Simulation summary

| Formula | Space group | Theory | Remark | Enthalpy of formation [eV per atom] |
|---|---|---|---|---|
| Hf3V2O10 | R-3m, no. 166 | OFR2 | doubtful: it includes the strain energy of another functional's geometry | -3.03 |
| SnGeTe2 | P4/mmm, no. 123 | DFT-LDA | - | -0.12 |
| TaW2BC | Pmc21, no. 26 | HSE | doubtful: it includes the strain energy of another functional's geometry | 0.02 |
| CdGePBi | I212121, no. 24 | PBEsol+D3 | doubtful: it includes the strain energy of another functional's geometry | 0.13 |
| YNi4SnAl2 | R-3m | r²SCAN | - | -0.40 |
| Fe2CoAlC | P4/mmm, no. 123 | PET-OMat-S (machine-learned potential) | - | -0.22 |
| LaNi3PtAl6 | Amm2, no. 38 | HSE | - | -0.77 |
| C7H6As2 | P21, no. 4 | rVV10 | - | 0.06 |